1. hexagonal MnRu3 in P6_3/mmc, #194: MACE-MPA-0 (machine-learned potential) volume 13 A^3/atom
2. orthorhombic IrCo5 in Amm2, #38, +1% biaxial strain parallel to (100): PBE net magnetic moment μ 1.4 Bohr magnetons per atom
3. trigonal MnZnO2 in P3m1, #156, +1.5% biaxial strain parallel to (0001): PBEsol unit-cell parameter a 3.339 Å, c 5.230 Å, density 5.008 g/cc, mean nearest-neighbour distance 2.004 Å, shortest Mn nearest-neighbour distance 2.032 Å, maximum distance from Mn to its first-shell neighbors 2.036 Å
4. orthorhombic Ni3Ag3GaBi in Pmm2, #25: TPSS density of electronic states g(E) within roughly 0.2 eV on either side of the Fermi level 0.538 states/eV per atom